r2SCAN+rVV10 run on HgTlO (C2/m) finished: closest Hg–O contact distance = 2.04 Å, closest Tl–O contact distance = 2.40 Å